First-principles data

transition-state theory on r²SCAN+rVV10 gives a single Mo adatom on Cu(100) under 1.5% of biaxial tension (remark: not checked against measurements; the prefactor is assumed, and may be tenfold off) an adatom-surface atom exchange rate per path at 25 °C of 0.23 s⁻¹, an adatom-surface atom exchange rate per path at 100 °C of 96 s⁻¹, an adatom-surface atom exchange rate per path at 250 °C of 95000 s⁻¹ and an adatom-surface atom exchange rate per path at 400 °C of 4.4e+06 s⁻¹.